Calculated properties

We ran rev-vdW-DF2 on an ordered monolayer of the sulfonic acid C8H18O3S (R-SO3H → RSO3* + H*, R = octyl, H* on a surface anion) on pristine Cu<sub>2</sub>O(111) (3.23 molecules per nm², 1 per cell) (remark: not checked against measurements; a non-stoichiometric surface may be more stable; includes a rearrangement of the surface) and found that its per-molecule reaction energy ΔE<sub>r</sub> (from the uncoated surface and gaseous reactant, ΔE<sub>r</sub> < 0 favorable) is -2.65 eV and its reaction energy per unit area relative to the uncoated surface and gas-phase molecules (negative = favorable) is -8.5 eV/nm².
We ran rev-vdW-DF2 on an ordered monolayer of the amine C6H7N (R-NH2 → RNH2*, R = phenyl) on bare (0001)-oriented α-Al<sub>2</sub>O<sub>3</sub> substrate (3.41 molecules per nm², 2 per cell) (remark: not checked against measurements) and found that its per-molecule reaction energy ΔE<sub>r</sub> (from the uncoated surface and gaseous reactant, ΔE<sub>r</sub> < 0 favorable) is -1.83 eV and its reaction energy per unit area relative to the uncoated surface and gas-phase molecules (negative = favorable) is -6.2 eV/nm².
We ran BEEF-vdW on rev-vdW-DF2 geometries on an ordered monolayer of the silanetriol C12H28O3Si (O-H* + R-Si(OH)3 → O-Si(OH)2R* + H2O, R = dodecyl) on 4H-SiC(0001), with one OH on each top Si atom (4.07 molecules per nm², 1 per cell) (remark: not checked against measurements; on the hexagonally stacked one of this polytype's two terraces; the silanes aren't cross-linked) and found that its per-molecule reaction energy ΔE<sub>r</sub> (from the uncoated surface and gaseous reactant, ΔE<sub>r</sub> < 0 favorable) is -0.71 eV.
When an ordered monolayer of the alcohol C12H26O (R-OH → RO* + ½ H2, R = dodecyl) on bare Mo(110) (4.09 molecules per nm², 2 per cell) is calculated with optB88-vdW on rev-vdW-DF2 geometries (remark: not checked against measurements), the per-molecule reaction energy ΔE<sub>r</sub> (from the uncoated surface and gaseous reactant, ΔE<sub>r</sub> < 0 favorable) is -3.07 eV.
We ran r²SCAN+rVV10 on rev-vdW-DF2 geometries on an ordered monolayer of the alcohol C18H38O (R-OH → RO* + ½ H2, R = octadecyl) on clean Ru(0001) single-crystal surface (3.97 molecules per nm², 1 per cell) (remark: not checked against measurements) and found that its per-molecule reaction energy ΔE<sub>r</sub> (from the uncoated surface and gaseous reactant, ΔE<sub>r</sub> < 0 favorable) is -2.36 eV and its φ (uncoated substrate) is 5.17 eV.
We ran BEEF-vdW on rev-vdW-DF2 geometries on an ordered monolayer of the carboxylic acid C19H38O2 (R-COOH → RCOO* + H*, R = octadecyl, H* on a surface anion) on bare anatase TiO2(101) (2.58 molecules per nm², 1 per cell) (remark: not checked against measurements) and found that its per-molecule reaction energy ΔE<sub>r</sub> (from the uncoated surface and gaseous reactant, ΔE<sub>r</sub> < 0 favorable) is -2.11 eV.
When an ordered monolayer of the thiol C18H38S (R-SH → RS* + ½ H2, R = octadecyl) on clean Cu(100) single-crystal surface (5.26 molecules per nm², 2 per cell) is calculated with optB88-vdW on rev-vdW-DF2 geometries (remark: not checked against measurements; without the metal adatoms that real thiolates bind), the per-molecule reaction energy ΔE<sub>r</sub> (from the uncoated surface and gaseous reactant, ΔE<sub>r</sub> < 0 favorable) is -3.48 eV.
We ran optB88-vdW on rev-vdW-DF2 geometries on an ordered monolayer of the amine C4H11N (R-NH2 → RNH2*, R = butyl) on clean W(110) single-crystal surface (4.72 molecules per nm², 1 per cell) (remark: not checked against measurements) and found that its per-molecule reaction energy ΔE<sub>r</sub> (from the uncoated surface and gaseous reactant, ΔE<sub>r</sub> < 0 favorable) is -1.47 eV.
When an ordered monolayer of the thiol C8H18S (R-SH → RS* + H*, R = octyl, H* on a surface anion) on bare monoclinic HfO2(-111) (4.58 molecules per nm², 2 per cell) is calculated with optB88-vdW on rev-vdW-DF2 geometries (remark: not checked against measurements; protons moved, so the layer isn't quite the equation's product), the per-molecule reaction energy ΔE<sub>r</sub> (from the uncoated surface and gaseous reactant, ΔE<sub>r</sub> < 0 favorable) is -2.05 eV.
We ran rev-vdW-DF2 on an ordered monolayer of the thiol C6HF5S (R-SH → RS* + ½ H2, R = pentafluorophenyl) on clean Au(111) single-crystal surface (3.92 molecules per nm², 2 per cell) (remark: not checked against measurements; without the metal adatoms that real thiolates bind; without the herringbone reconstruction) and found that its per-molecule reaction energy ΔE<sub>r</sub> (from the uncoated surface and gaseous reactant, ΔE<sub>r</sub> < 0 favorable) is -0.65 eV and its reaction energy per unit area relative to the uncoated surface and gas-phase molecules (negative = favorable) is -2.5 eV/nm².
When an ordered monolayer of the amine C12H27N (R-NH2 → RNH2*, R = dodecyl) on clean Co(0001) single-crystal surface (5.44 molecules per nm², 2 per cell) is calculated with optB88-vdW on rev-vdW-DF2 geometries (remark: not checked against measurements), the per-molecule reaction energy ΔE<sub>r</sub> (from the uncoated surface and gaseous reactant, ΔE<sub>r</sub> < 0 favorable) is -2.06 eV.
We ran rev-vdW-DF2 on an ordered monolayer of the phosphonic acid C12H27O3P (R-PO(OH)2 → RPO3* + H2, R = dodecyl) on clean Ta(110) single-crystal surface (5.21 molecules per nm², 2 per cell) (remark: not checked against measurements) and found that its per-molecule reaction energy ΔE<sub>r</sub> (from the uncoated surface and gaseous reactant, ΔE<sub>r</sub> < 0 favorable) is -4.46 eV, its reaction energy per unit area relative to the uncoated surface and gas-phase molecules (negative = favorable) is -23.3 eV/nm² and its φ (uncoated substrate) is 5.06 eV.
We ran rev-vdW-DF2 on an ordered monolayer of the aminosilane C22H49NSi (O-H* + R-SiMe2(NMe2) → O-SiMe2R* + HNMe2, R = octadecyl) on α-quartz SiO<sub>2</sub>(0001) surface with a geminal silanol density of 9.7 nm⁻² (2.44 molecules per nm², 2 per cell) (remark: not checked against measurements) and found that its per-molecule reaction energy ΔE<sub>r</sub> (from the uncoated surface and gaseous reactant, ΔE<sub>r</sub> < 0 favorable) is -1.71 eV and its reaction energy per unit area relative to the uncoated surface and gas-phase molecules (negative = favorable) is -4.2 eV/nm².
We ran optB88-vdW on rev-vdW-DF2 geometries on an ordered monolayer of the thiol C12H10S (R-SH → RS* + ½ H2, R = biphenyl-4-yl) on clean Ag(111) single-crystal surface (4.63 molecules per nm², 2 per cell) (remark: not checked against measurements; without the metal adatoms that real thiolates bind) and found that its per-molecule reaction energy ΔE<sub>r</sub> (from the uncoated surface and gaseous reactant, ΔE<sub>r</sub> < 0 favorable) is -1.61 eV.
When an ordered monolayer of the thiol C8H18S (R-SH → RS* + ½ H2, R = octyl) on clean Pt(111) single-crystal surface (4.28 molecules per nm², 2 per cell) is calculated with r²SCAN+rVV10 on rev-vdW-DF2 geometries (remark: not checked against measurements), the per-molecule reaction energy ΔE<sub>r</sub> (from the uncoated surface and gaseous reactant, ΔE<sub>r</sub> < 0 favorable) is -2.29 eV and the φ (uncoated substrate) is 5.84 eV.
When an ordered monolayer of the silanetriol C8H20O3Si (O-H* + R-Si(OH)3 → O-Si(OH)2R* + H2O, R = octyl) on OH/NH-terminated β-Si<sub>3</sub>N<sub>4</sub>(0001) (6.0 and 6.0 nm⁻², respectively) (2 molecules per nm², 1 per cell) is calculated with r²SCAN+rVV10 on rev-vdW-DF2 geometries (remark: not checked against measurements; the silanes aren't cross-linked), the per-molecule reaction energy ΔE<sub>r</sub> (from the uncoated surface and gaseous reactant, ΔE<sub>r</sub> < 0 favorable) is -1.22 eV.
When an ordered monolayer of the carboxylic acid C7H6O2 (R-COOH → RCOO* + H*, R = phenyl, H* on a surface anion) on bare (-111) surface of the monoclinic polymorph of ZrO<sub>2</sub> (4.51 molecules per nm², 2 per cell) is calculated with r²SCAN+rVV10 on rev-vdW-DF2 geometries (remark: not checked against measurements), the per-molecule reaction energy ΔE<sub>r</sub> (from the uncoated surface and gaseous reactant, ΔE<sub>r</sub> < 0 favorable) is -2.45 eV.
When an ordered monolayer of the amine C8H19N (R-NH2 → RNH2*, R = octyl) on pristine TiN(100) (3.74 molecules per nm², 1 per cell) is calculated with rev-vdW-DF2 (remark: not checked against measurements), the per-molecule reaction energy ΔE<sub>r</sub> (from the uncoated surface and gaseous reactant, ΔE<sub>r</sub> < 0 favorable) is -1.42 eV, the reaction energy per unit area relative to the uncoated surface and gas-phase molecules (negative = favorable) is -5.3 eV/nm² and the φ (uncoated substrate) is 3.20 eV.
When an ordered monolayer of the carboxylic acid C5H10O2 (R-COOH → RCOO* + H*, R = butyl, H* on a surface anion) on bare monoclinic WO3(001) (3.69 molecules per nm², 2 per cell) is calculated with optB88-vdW on rev-vdW-DF2 geometries (remark: not checked against measurements; protons moved, so the layer isn't quite the equation's product), the per-molecule reaction energy ΔE<sub>r</sub> (from the uncoated surface and gaseous reactant, ΔE<sub>r</sub> < 0 favorable) is -1.75 eV.